Simulation summary

According to DFT-PBEsol, an isolated Sb atom adsorbed at the B-type ledge of Hf(0001) (triangular microfacet geometry) has a d_NN(Hf) at the step foot of 2.96 angstrom and a Hirshfeld local magnetic moment magnitude at the bottom of the step of 0.00 Bohr magnetons.